First-principles data

PBEsol ΔSCF on r2SCAN+rVV10 geometries predicts that a C atom (in a molecule with no bond to the surface; bonded to 3 H and N; one of 2 alike) of intact adsorbed SiMe3(NMe2) on hydroxylated α-cristobalite SiO2(101) (single silanols, 4.9 OH/nm²) (adsorbed at an areal density of 0.61/nm²) (remark: not checked against measurements) has a C 1s core-level shift relative to C bonded to 3 H and one N in gas-phase SiMe3(NMe2) of 0.00 eV.